Simulation summary

SiH2(ads) on surface-fluorinated α-phase Al2O3(0001) with 15.3 bridging F per 100 Å², intact molecule, surface coverage 0.73 nm^-2; r2SCAN+rVV10 (remark: not checked against measurements; at best metastable, as a reacted form is lower in r2SCAN+rVV10); adsorbate binding energy E_b (more negative = stronger binding): -0.32 eV
cyclo[C(CH2CH3)CH2CH2CH2CH2CH] surface species on molybdenum (321); optB88-vdW//rev-vdW-DF2 (remark: the same calculation in rev-vdW-DF2 missed its lab check); adsorption energy ΔE_ads (exothermic negative): -1.91 eV; formation energy relative to CH4(g) and H2(g): 4.42 eV
Ru(EtCp)2 adsorbed on Ir(111), with a quarter layer of O in fcc hollows (2×2), coverage 0.98 per nm², intact; vdW-DF2 (remark: not checked against measurements; partly dissociated, with a bond stretched by over 18%); adsorbate binding energy E_b (more negative = stronger binding): -1.09 eV
atomic Cl adsorbed on the clean GaN(10-10) surface, areal density of adsorbates: 1.01 nm⁻²; HSE06-D3//r2SCAN+rVV10 (remark: not checked against measurements); adsorbate binding energy E_b (more negative = stronger binding): -2.87 eV; ΔE_ads relative to ½ Cl2(g): -1.55 eV